Calculated properties

We ran G₀W₀@r2SCAN on w-BN (P6<sub>3</sub>mc, No. 186) and found that its calculated minimum direct band gap (G0W0+SOC) is 10.81 eV and its calculated E<sub>g</sub>,dir − E<sub>g</sub> (G0W0+SOC) is 3.44 eV.
When AgAuGaInSeTe<sub>3</sub> (P1, No. 1) (temperature: 900, bands: hse06, carriers: holes, doping: 19) is calculated with AMSET without the carriers' screening of phonons (r2SCAN's bands fitted to HSE06's, with spin-orbit coupling), the relative contribution of polar optical phonons to hole scattering in the pure crystal at 900 K is 85 %, the polar optical phonon scattering rate of holes in the pure crystal at 900 K is 117.7 per ps and the thermoelectric power from AMSET for 10¹⁹ holes/cm³ at 900 K is 380 uV/K.
When BiCd(OH)Te<sub>2</sub>·5H<sub>2</sub>O (Cm, No. 8) is calculated with HSE06 with spin-orbit coupling, the offset of the smallest direct gap above the band gap from the HSE06 hybrid functional with spin-orbit interaction is 0.16 eV, the valley splitting Δ<sub>v</sub> of the valence band edge at the HSE06 level is 0.000 meV and the Rashba-like share of the spin pattern at the bottom of the conduction band (HSE06 hybrid functional) is 99 %.
We ran r2SCAN, for the best-conducting or the mean polarisation on KS<sub>3</sub>Y<sub>2</sub> (P-3m1, No. 164) and found that its photon energy at which the interband ε<sub>2</sub> reaches 1 for the best-conducting or the mean polarization is 1.42 eV and its ħω_p of the lowest plasmon (most conductive polarisation or polarisation average) is 1.37 eV.